{"compound": "Ba4SrO5", "space_group": "I4/m", "method": "AFQMC on cohesion (against r2SCAN)", "AFQMC correction to the cohesive energy [eV atom⁻¹]": -0.08}
{"compound": "orthorhombic AlGa2N3", "space_group": "#36", "method": "AFQMC on cohesion (against r2SCAN)", "AFQMC correction to the cohesive energy [eV atom⁻¹]": 0.09}
{"compound": "cubic sodium metaaluminate", "space_group": "#227", "method": "AFQMC on cohesion (against r2SCAN)", "AFQMC correction to the cohesive energy [eV atom⁻¹]": 0.02}
{"compound": "cubic boron phosphide", "method": "AFQMC on cohesion (against r2SCAN)", "AFQMC correction to the cohesive energy [eV atom⁻¹]": -0.01}
{"compound": "calcite-type scandium borate", "method": "AFQMC on cohesion (against r2SCAN)", "AFQMC correction to the cohesive energy [eV atom⁻¹]": -0.05}
{"compound": "Na2CN2", "space_group": "C2/m", "method": "AFQMC on cohesion (against r2SCAN)", "AFQMC correction to the cohesive energy [eV atom⁻¹]": -0.02}
{"compound": "monoclinic K2S4Te", "space_group": "#12", "method": "AFQMC on cohesion (against r2SCAN+rVV10)", "AFQMC correction to the cohesive energy [eV atom⁻¹]": -0.10}
{"compound": "tetragonal BPSi2", "space_group": "#122", "method": "AFQMC on cohesion (against r2SCAN+rVV10)", "AFQMC correction to the cohesive energy [eV atom⁻¹]": -0.13}
{"compound": "CuCd2GaTe4", "space_group": "I-42m", "method": "AFQMC on cohesion (against r2SCAN+rVV10)", "AFQMC correction to the cohesive energy [eV atom⁻¹]": -0.15}
{"compound": "RbBaBr3", "space_group": "R3c", "method": "AFQMC on cohesion (against r2SCAN+rVV10)", "AFQMC correction to the cohesive energy [eV atom⁻¹]": -0.07}
{"compound": "trigonal BaCd2Cl6", "space_group": "#162", "method": "AFQMC on cohesion (against r2SCAN)", "AFQMC correction to the cohesive energy [eV atom⁻¹]": 0.02}
{"compound": "stannite copper zinc silicon sulfide", "method": "AFQMC on cohesion (against r2SCAN)", "AFQMC correction to the cohesive energy [eV atom⁻¹]": 0.02}
{"compound": "monoclinic As3Be2Ge2P", "space_group": "#5", "method": "AFQMC on cohesion (against r2SCAN)", "AFQMC correction to the cohesive energy [eV atom⁻¹]": 0.02}
{"compound": "tetragonal Br4CaCs2", "space_group": "#139", "method": "AFQMC on cohesion (against r2SCAN+rVV10)", "AFQMC correction to the cohesive energy [eV atom⁻¹]": -0.08}
{"compound": "monoclinic GeO4Ti", "space_group": "#13", "method": "AFQMC on cohesion (against r2SCAN)", "AFQMC correction to the cohesive energy [eV atom⁻¹]": -0.06}
{"compound": "rhombohedral Au3CsK2Sb2", "space_group": "#166", "method": "AFQMC on cohesion (against r2SCAN+rVV10)", "AFQMC correction to the cohesive energy [eV atom⁻¹]": -0.16}
{"compound": "InGeO3", "space_group": "P-31m", "method": "AFQMC on cohesion (against r2SCAN)", "AFQMC correction to the cohesive energy [eV atom⁻¹]": 0.04}
{"compound": "In2AlN3", "space_group": "Cmc21", "method": "AFQMC on cohesion (against r2SCAN)", "AFQMC correction to the cohesive energy [eV atom⁻¹]": 0.12}
{"compound": "orthorhombic SSeSn2", "space_group": "#26", "method": "AFQMC on cohesion (against r2SCAN+rVV10)", "AFQMC correction to the cohesive energy [eV atom⁻¹]": -0.04}
{"compound": "tetragonal AgBa2InO4", "space_group": "#123", "method": "AFQMC on cohesion (against r2SCAN)", "AFQMC correction to the cohesive energy [eV atom⁻¹]": -0.08}
{"compound": "monoclinic AsMg2P3Si2", "space_group": "#5", "method": "AFQMC on cohesion (against r2SCAN)", "AFQMC correction to the cohesive energy [eV atom⁻¹]": 0.04}
{"compound": "rhombohedral InMg2O6Sb", "space_group": "#146", "method": "AFQMC on cohesion (against r2SCAN)", "AFQMC correction to the cohesive energy [eV atom⁻¹]": -0.03}
{"compound": "rhombohedral AlAsSZn", "space_group": "#160", "method": "AFQMC on cohesion (against r2SCAN)", "AFQMC correction to the cohesive energy [eV atom⁻¹]": 0.04}
{"compound": "orthorhombic Cs2LiSb", "space_group": "#63", "method": "AFQMC on cohesion (against r2SCAN+rVV10)", "AFQMC correction to the cohesive energy [eV atom⁻¹]": -0.06}